{"compound": "underdense amorphous InGaZnO4 of density 4.75 g/cm³", "system": "Ga atom (bonded to 4 O; 3.53 Å from the defect) at an O vacancy holding one H (charge +1; as H on metal; the missing O was bonded to 2 In and 1 Ga; nearest metals Ga at 1.8 Å, In at 2.3 Å, In at 2.7 Å, Zn at 3.2 Å and In at 3.5 Å)", "method": "HSE06 on r2SCAN geometries", "remark": "such values missed their lab check; a learned potential made the glass", "⁷¹Ga quadrupolar coupling constant C_Q [MHz]": 21.8}